Calculated properties

r²SCAN predicts that a neutral Ca vacancy (site 1 of 2) in calcium zirconium tin nitride (Ca₂ZrSnN₄) in P2/m, no. 10 (supercell size: 32 atoms) (remark: doubtful: the moment doesn't fit the electron count, so bands are partly filled on this k-mesh) has a net spin magnetisation per cell of 1.794 μB and a maximum site-projected spin moment of 0.292 μB.